DFT results

Calculations on anatase titania [I41/amd, #141] ((001) biaxial strain, ε = +2.4%) with r²SCAN yield a mean electron mass of 0.64 electron masses. Experiment gives unstrained TiO2 (anatase, I41/amd) an electron mass of 1 m_e (single crystal).
Calculations on Be3Zn3S4Se2 [Cm] (+0.5% uniaxial strain along [001]) with GLLB-SC yield a mean electron mass of 0.24 electron masses.